DFT results

| Formula | Space group | Case | Functional | Remark | Conduction-band effective mass [mₑ] |
|---|---|---|---|---|---|
| ordered Cd0.5Zn0.5SiO3 | R3 | +4.5% (0001) biaxial strain | GLLB-SC | - | 0.33 |
| TiSi2O6 | C222 | +1.5% biaxial strain in the (001) plane | DFT-r2SCAN | doubtful | 2.94 |
| ordered Sc0.25In0.5Al0.25N | C2 | - | DFT-PBE | - | 0.19 |
| α-LiH2N | I-4 | - | AM05 | - | 0.56 |
| ScAlSe2Te | R3m | - | DFT (LDA) | - | 0.42 |
| BaSrTiPbO6 | Pmm2 | +1.6% (001) biaxial strain | DFT-r2SCAN | - | 0.46 |
| calcium bismuth tin oxide CaBi2SnO6 | R-3 | +1.5% (0001) biaxial strain | SCAN | doubtful | 0.58 |
| Ba2H3NO6 | P-62m | -1% uniaxial strain along [0001] | DFT-r2SCAN | - | 3.50 |
| InMnF3 | R3m | - | DFT-PBE | - | 0.44 |
| lead calcium zirconium oxide PbCaZr2O6 | Cmmm | - | r2SCAN+rVV10 | doubtful | 0.67 |
| Sc2Ge2Se5 | P-3m1 | - | LDA (VWN) | - | 0.22 |
| Hf2ZrS3Se3 | - | freestanding sheet, uniaxial strain of +0.5% parallel to the shortest primitive vector | DFT-PBEsol | doubtful | 0.38 |